crystal  space group  system  theory  remark  isotropic ²⁹Si hyperfine coupling a [MHz]  axial ²⁹Si hyperfine coupling b (A∥ = a + 2b) [MHz]
4H-silicon carbide  P6_3mc, No. 186  Ti–C defect pair (Ti_Si–C_i), 4H polytype, charge -1, spin 1/2, on the quasi-cubic site of Si, about Cs symmetry, nucleus: Si with 4 C at 1.71 to 1.87 Å, 1.71 Å from the atom with the most spin  PBEsol on HSE06 geometries  the isotropic part lacks core polarization  16.6  0.48
silicon-I  -  substitutional W atom (W_Si), charge -1, spin 1/2, about D2d symmetry, nucleus: Si with 4 Si at 2.35 to 2.36 Å, 5.95 Å from the atom with the most spin, mean of 4 alike  DD-PBE0 on HSE06 geometries  the isotropic part lacks core polarization  -2.35  -0.52